Zn2Ca2Sb3 (C2/m); r2SCAN with spin–orbit coupling; r2SCAN-calculated gap including spin-orbit effects 0.16 eV
HgSr2P2 (Cmc2_1); r2SCAN with spin–orbit coupling; r2SCAN-calculated gap including spin-orbit effects 0.75 eV